Calculated properties

| formula | space group | method | volume [Å³ per atom] |
|---|---|---|---|
| RbTlCl₂F₂ | Cmcm | HSEsol | 25 |